Compound; Symmetry; Case; Functional; Remark; Result
FeLiBr2I2; C2, no. 5; (001) plane strained biaxially by +0.75%; hybrid DFT (HSE06); -; cell volume per atom 40 Å³/atom
W7Ta2; P-3m1, no. 164; -; BLYP; doubtful: it includes the strain energy of another functional's geometry; heat of formation -0.1 eV per atom